DFT results

When Ni–ligand bond scission in Ni(CH3CH(CH2)NCHCHNCH(CH3)CH3)* forming Ni* and CH3CH(CH2)NCHCHNCH(CH3)CH3* on NiAl(100) with Al termination is calculated with optB88-vdW//rev-vdW-DF2 (remark: the same calculation in rev-vdW-DF2 missed its lab check), the activation barrier relative to the adsorbed reactant is 1.01 eV.